Computed values

Within rev-vdW-DF2, Si-terminated PtSi(011) with one Pt atom 4.0 Å below the surface replaced by Mg (b < a < c setting) (remark: this method missed its lab check on pure metals) is found to have a substitutional energy of Mg at the Pt site (μ_Mg and μ_Pt from the pure solids) of 1.54 eV.
gaseous Ru(cod)(CO)3 (cod: 1,5-cyclooctadiene) was studied in PBE0-D3(BJ), where its shortest bond length from the central Ru to a ligand C atom equals 1.879 Å, its maximum Ru-C bond length (center to ligand) equals 2.299 Å, its IAO charge on the central Ru equals 0.62 e and its Bader charge of the central Ru atom equals 0.71 e.
gaseous Hf(OtBu)2 (name: bis(tert-butoxo)hafnium) was studied in ωB97M-V//ωB97X-D3(BJ), where its Hf(5d) character of the attached electron's orbital at the anion's equilibrium geometry equals 97 % and its r_rms of the extra electron's orbital in the relaxed anion equals 1.6 Å.
Within r²SCAN+rVV10, a top Ga atom (originally bonded to 3 F and 2 O) carrying 2 Br (the surface has 2 F fewer) on fluorinated β-Ga₂O₃(010) with 11.6 F/nm² (in-plane supercell area: 1.37 nm2) (remark: a state may be metastable; the surface is metastable, as it has a lower form) is found to have an atoms-in-molecules (AIM) Bader charge of Ga of 1.85 e, a Q_Bader(ligands, total) of -0.86 e, an outward relaxation of the Ga atom of 0.07 Å, a shortest Ga–surface bond length of 1.85 Å and a number of remaining Ga–surface bonds of 3.
Within transition-state theory on r²SCAN+rVV10, the reaction OH* + OctSH → C8H17S* + H2O (OctSH = 1-octanethiol) on amorphous SiO2 with 4.1 OH per nm² (2.90 nm² cell, gas at 10 Pa) (remark: not checked against measurements; one patch of a glass that a learned potential made; the slab has a lower form) is found to have an Arrhenius activation energy for desorption of the gaseous product at 250 °C of 0.47 eV, a log10 of the prefactor of desorption of the gaseous product in s⁻¹ at 250 °C of 15.4 and a log10(k_des/s⁻¹) of the gaseous product at 250 °C of 10.9.
transition state 3 of the Si(GeH₃)₃-GeH₃ + OH⁻ reaction in water (Si–Ge scission pathway, cluster model of SiGe) (3 further explicit waters, etchant at 1 mol/L, associative path; at this point: H transfer) was studied in B3LYP-D4/C-PCM, where its d(Si–Ge) for the bond to the leaving group equals 4.085 Å and its magnitude of the unstable-mode frequency equals 1365 cm^-1.
gaseous RhF2 (name: rhodium difluoride) was studied in ωB97M-V without VV10//ωB97X-D3(BJ) (remark: not checked against measurements), where its orientationally averaged static electronic polarizability equals 4.50 Å3.
the aqueous cleavage of the Si-C bond of Si(OH)3-CH3 (a cluster model of a low-k organosilicate) by NH2O⁻ (3 further explicit waters, etchant at 1 mol/L, associative path) was studied in r²SCAN-D4/SMD//B3LYP-D4 (remark: this method missed its lab check), where its Gibbs free energy of association of the separated reactants into the reactant complex at 25 °C equals -17.0 kJ mol⁻¹, its Gibbs free energy of the first transition state (Si-O bond formation) relative to the separated reactants at 25 °C equals 26.0 kJ mol⁻¹, its ΔG of the adduct intermediate with respect to the separate reactants at 25 °C equals 21.1 kJ mol⁻¹, its Gibbs energy at 25 °C of the second transition state, where the Si–C bond is cleaved and hydrogen is transferred, referenced to infinitely separated reactants equals 121.5 kJ mol⁻¹ and its relative Gibbs energy of the post-reaction complex (25 °C, separated reactants as zero) equals -96.3 kJ mol⁻¹.